r2SCAN meta-GGA gives Hf₃Mn₂Pd (space group P4/mmm, no. 123) (-1% isotropic strain within the (110) plane) a strain normal to the (110) plane of 0.895 %. DFT (PBEsol) gives HfN₄V₂Zr (space group R3m, no. 160) a density of states within about 0.2 eV of the Fermi level of 0.616 states/eV per atom. PET-OMat-S (machine-learned potential) gives AsAu₂ScSe₄ (space group I4̄, no. 82) a volume of 27.7 Å³/atom. HSE06+D3 gives C₇H₅N₃O₆ (space group P1̄, no. 2) (remark: doubtful) an electron effective mass of 3.78 m_e. HSE06 hybrid DFT predicts that C₃Ge₇Si₂ (space group P3m1, no. 156) has a calculated band gap of 0.00 eV. DFT (PBEsol) predicts that AlCrLu₂O₆ (space group P4/mmm, no. 123) (remark: not the ground state; without LO-TO splitting) has a highest zone-center phonon of 865 cm-1. r2SCAN meta-GGA predicts that Ca₂Ge₃InIr₄ (space group P4̄m2, no. 115) (under uniaxial strain of -1.2% in the [001] direction) has a mean transverse strain of 0.499 %. r2SCAN meta-GGA gives Al₅Co₂Ni₂Rh (space group P4/mmm, no. 123) a formation energy of -0.71 eV/atom. r2SCAN+D3(BJ) gives Mo₃S₂Se₃Te (space group Cm, no. 8) a formation energy of -0.76 eV/atom. RPA@PBEsol gives CdCoMn₂ (space group F4̄3m, no. 216) (remark: not the ground state; doubtful: it includes the strain energy of another functional's geometry) a formation energy of 0.27 eV/atom. MACE-MPA-0 (machine-learned potential) gives SrNiGa6 (space group P4/mmm) (remark: without LO-TO splitting) a highest zone-center phonon of 227 cm-1. DFT (PBEsol) gives Co₇W (space group I4/mmm, no. 139) a density of states within about 0.2 eV of the Fermi level of 1.104 states/eV per atom, a spin polarisation near the Fermi level of -45.67 % and a largest spin moment on one atom of 1.576 μB.